Simulation summary

Au5Ag4Ge (space group P4/mmm, no. 123), (101) slab, 8.6 Å thick film / r2SCAN+SOC / work function 4.58 eV
TiGa (space group I41/amd), (001) surface, 4.8 Å film / r2SCAN / avg. NN distance rNN 2.604 angstrom / film thickness (nucleus to nucleus) 2.208 angstrom / shortest nearest-neighbor distance 2.604 angstrom
HfTaSi, (001)-oriented film, around 7 Å in thickness, indices relative to the ordered structure's axes, outermost Hf exchanged for Zr / PBEsol / avg. NN distance rNN 2.712 angstrom / thickness d from the bottommost to the topmost atom 4.823 angstrom / distance from a substituent to the closest unsubstituted atom of the slab 2.725 angstrom
delta-AuSn (space group P63/mmc), Si substituting for Au, 1 in 16 / r2SCAN / density of states within about 0.4 eV of the Fermi energy 0.347 states/eV per atom
Heusler TiCo2Sn (space group Fm-3m, no. 225), substitutional molybdenum impurity at the titanium site, 12.5% Mo doping / PBEsol / unit cell dimension a 6.009 angstrom / average distance from the dopant site to its 8 nearest neighbors 2.598 angstrom / relative change in volume per atom 0.258 %
Zr2NbSe6 (space group C2/m, no. 12), two-dimensional (2D) nanosheet, 1-layer / rVV10 / work function 5.26 eV
ZrTe (space group P-6m2), Ti substituting for Zr, 1 in 18 / SG4 / density of states within about 0.4 eV of the Fermi energy 0.300 states/eV per atom
Ba2MgAu3Ge4 (space group P-4m2, no. 115) / PBEsol / density of states within about 0.4 eV of the Fermi energy 0.370 states/eV per atom
YAlCO (space group R-3m) / HSEsol / theoretical electronic band gap 1.23 eV
AuSnSb2 (space group Cmmm, no. 65) / PBEsol / softest optical mode frequency at q = 0 (negative if unstable) 61.28 cm-1
Sc6Ru5Sn (space group Immm, no. 71), (001) slab, 13.5 Å thick film / HSEsol / density of states within about 0.2 eV of the Fermi energy 0.530 states/eV per atom
Mg2HgZn2Se5 (space group R3m, no. 160) / PBEsol / conduction-band effective mass 0.09 m0